Simulation summary

SnCdBr6 (R-3) was studied in r2SCAN, where its volumetric mass density equals 4.901 g/cm^3, its average nearest-neighbor distance ⟨dNN⟩ equals 2.660 Å, its unit cell dimension a equals 6.729 Å, its cell parameter along the c axis equals 18.42 Å and its mean distance d_avg of the 6 nearest atoms from the Sn site equals 2.640 Å.
Within r2SCAN+D3(BJ), GeNH6F (R3m) is found to have a volumetric mass density of 2.032 g/cm^3, an average nearest-neighbor distance ⟨dNN⟩ of 1.319 Å, a unit cell dimension a of 4.598 Å and a mean distance d_avg of the 3 nearest atoms from the Ge site of 1.509 Å.
PtNb3Hf2 (R-3m) was studied in r2SCAN, where its volumetric mass density equals 12.08 g/cm^3, its average nearest-neighbor distance ⟨dNN⟩ equals 2.846 Å, its unit cell dimension a equals 5.354 Å, its cell parameter along the c axis equals 13.80 Å and its mean distance d_avg of the 6 nearest atoms from the Nb site equals 2.708 Å.
Within r2SCAN, SiGe3C4 (Pm) is found to have a volumetric mass density of 4.011 g/cm^3, an average nearest-neighbor distance ⟨dNN⟩ of 1.730 Å, a unit cell dimension a of 6.632 Å, a unit-cell parameter b of 2.767 Å, a cell parameter along the c axis of 6.694 Å and a conventional unit-cell parameter β of 97.78 deg.
Within r2SCAN, Al2Te3 (dialuminum tritelluride) (Imm2) is found to have a volumetric mass density of 4.433 g/cm^3, an average nearest-neighbor distance ⟨dNN⟩ of 2.597 Å, a unit cell dimension a of 4.194 Å, a unit-cell parameter b of 12.68 Å, a cell parameter along the c axis of 6.151 Å and an average distance from the Te site to the atoms in its nearest-neighbour shell of 2.641 Å. Measurements on Al2Te3 (defect wurtzite) find a density of 4.5 g/cm³.
Within r2SCAN, CaHfPt2Al (I-4m2) is found to have a volumetric mass density of 10.23 g/cm^3, an average nearest-neighbor distance ⟨dNN⟩ of 2.755 Å, a unit cell dimension a of 4.215 Å, a cell parameter along the c axis of 11.62 Å and a mean distance d_avg of the 8 nearest atoms from the Hf site of 2.804 Å.
strontiofluorite (strontium difluoride) was studied in r2SCAN, where its volumetric mass density equals 4.297 g/cm^3, its average nearest-neighbor distance ⟨dNN⟩ equals 2.507 Å, its unit cell dimension a equals 5.791 Å and its mean nearest-neighbour (NN) distance of strontium for a coordination number of 8 equals 2.507 Å. In the lab, SrF2 (Fm-3m) shows a density of 4.24 g/cm³ (293 K) and a = 5.8 Å (cubic, 300 K).
Within r2SCAN, InGaBi2 (P-4m2) is found to have a volumetric mass density of 7.095 g/cm^3, an average nearest-neighbor distance ⟨dNN⟩ of 2.810 Å, a unit cell dimension a of 4.629 Å, a cell parameter along the c axis of 6.581 Å and a mean distance d_avg of the 4 nearest atoms from the Bi site of 2.841 Å.
Within r2SCAN, FeSc2Mg3 (P4/mmm) is found to have a volumetric mass density of 2.987 g/cm^3, an average nearest-neighbor distance ⟨dNN⟩ of 2.904 Å, a unit cell dimension a of 3.158 Å, a cell parameter along the c axis of 12.19 Å and a mean distance d_avg of the 8 nearest atoms from the Fe site of 2.680 Å.
Within r2SCAN, Hf3Zr5Al4 (Cm) is found to have a volumetric mass density of 7.319 g/cm^3, an average nearest-neighbor distance ⟨dNN⟩ of 2.945 Å, a unit cell dimension a of 10.98 Å, a unit-cell parameter b of 9.507 Å, a cell parameter along the c axis of 5.494 Å and a conventional unit-cell parameter β of 119.6 deg.
AgCu2Ga (P4/mmm) was studied in r2SCAN, where its volumetric mass density equals 9.198 g/cm^3, its average nearest-neighbor distance ⟨dNN⟩ equals 2.655 Å, its unit cell dimension a equals 3.917 Å, its cell parameter along the c axis equals 3.586 Å and its mean distance d_avg of the 12 nearest atoms from the Ag site equals 2.693 Å.
NbAl2KO6 (C2/m) was studied in r2SCAN, where its volumetric mass density equals 4.012 g/cm^3, its average nearest-neighbor distance ⟨dNN⟩ equals 1.933 Å, its unit cell dimension a equals 13.98 Å, its unit-cell parameter b equals 5.197 Å, its cell parameter along the c axis equals 7.144 Å and its conventional unit-cell parameter β equals 115.9 deg.
AgHf (P4/nmm) was studied in r2SCAN, where its volumetric mass density equals 12.31 g/cm^3, its average nearest-neighbor distance ⟨dNN⟩ equals 2.879 Å and its mean nearest-neighbour (NN) distance of silver for a coordination number of 9 equals 2.907 Å.
Al4GaSb5 (I-4m2) was studied in r2SCAN, where its volumetric mass density equals 4.448 g/cm^3, its average nearest-neighbor distance ⟨dNN⟩ equals 2.671 Å, its unit cell dimension a equals 4.372 Å, its cell parameter along the c axis equals 30.72 Å and its mean distance d_avg of the 4 nearest atoms from the Sb site equals 2.672 Å.
ZnCd2O3 (Cc) (P = 10 GPa) was studied in r2SCAN, where its volumetric mass density equals 8.258 g/cm^3, its average nearest-neighbor distance ⟨dNN⟩ equals 2.137 Å, its smallest first-neighbour distance of zinc equals 2.016 Å, its longest Zn bond length in the first coordination shell equals 2.259 Å and its volume change equals -22.35 %.
Within r2SCAN, BiCs4Sb3N4 (Cm) is found to have a volumetric mass density of 4.321 g/cm^3, an average nearest-neighbor distance ⟨dNN⟩ of 2.485 Å, a unit cell dimension a of 19.00 Å, a unit-cell parameter b of 5.265 Å, a cell parameter along the c axis of 9.141 Å and a conventional unit-cell parameter β of 102.5 deg.
CrMo2TaO6 (R3) was studied in r2SCAN (remark: doubtful), where its volumetric mass density equals 8.046 g/cm^3, its average nearest-neighbor distance ⟨dNN⟩ equals 2.020 Å, its unit cell dimension a equals 4.850 Å, its cell parameter along the c axis equals 15.83 Å and its mean distance d_avg of the 6 nearest atoms from the Ta site equals 2.119 Å.
rock-salt indium mononitride (biaxial ε∥ = -2.4%, (110) plane) was studied in HSE06, where its volumetric mass density equals 8.857 g/cm^3, its average nearest-neighbor distance ⟨dNN⟩ equals 2.264 Å, its smallest first-neighbour distance of indium equals 2.264 Å, its longest In bond length in the first coordination shell equals 2.311 Å and its out-of-plane strain normal to (110) equals 1.619 %. When unstrained InN (P63mc) is measured, the density is 6.88 g/cm³.
Within r2SCAN, CdSr2C3N6 (C2/m) is found to have a volumetric mass density of 3.579 g/cm^3, an average nearest-neighbor distance ⟨dNN⟩ of 1.559 Å, a unit cell dimension a of 6.629 Å, a unit-cell parameter b of 11.45 Å, a cell parameter along the c axis of 5.468 Å and a conventional unit-cell parameter β of 114.3 deg.
Al3As2N (Cmc21) was studied in r2SCAN, where its volumetric mass density equals 3.853 g/cm^3, its average nearest-neighbor distance ⟨dNN⟩ equals 2.099 Å, its unit cell dimension a equals 11.17 Å, its unit-cell parameter b equals 6.344 Å, its cell parameter along the c axis equals 5.953 Å and its mean nearest-neighbour (NN) distance of nitrogen for a coordination number of 4 equals 1.936 Å.
SnAu (R-3m) was studied in r2SCAN, where its volumetric mass density equals 11.42 g/cm^3, its average nearest-neighbor distance ⟨dNN⟩ equals 2.853 Å, its unit cell dimension a equals 3.848 Å and its cell parameter along the c axis equals 10.74 Å. Measurements on SnAu (P63/mmc) find a density of 11.833 g/cm³ (287.8 K, specific gravity of alloy at this composition).
Pt4SiGe3 (Pmm2) was studied in r2SCAN, where its volumetric mass density equals 10.68 g/cm^3, its average nearest-neighbor distance ⟨dNN⟩ equals 2.444 Å, its unit cell dimension a equals 2.813 Å, its unit-cell parameter b equals 4.000 Å, its cell parameter along the c axis equals 14.18 Å and its mean distance d_avg of the 4 nearest atoms from the Pt site equals 2.536 Å.
Ni2ZrSr (P4/mmm) was studied in r2SCAN, where its volumetric mass density equals 6.228 g/cm^3, its average nearest-neighbor distance ⟨dNN⟩ equals 2.769 Å, its unit cell dimension a equals 3.331 Å, its cell parameter along the c axis equals 7.118 Å and its mean distance d_avg of the 5 nearest atoms from the Ni site equals 2.656 Å.
Within r2SCAN, AlCuHf (P4/nmm) is found to have a volumetric mass density of 9.001 g/cm^3, an average nearest-neighbor distance ⟨dNN⟩ of 2.590 Å, a unit cell dimension a of 3.901 Å, a cell parameter along the c axis of 6.521 Å and a mean distance d_avg of the 9 nearest atoms from the Al site of 2.673 Å.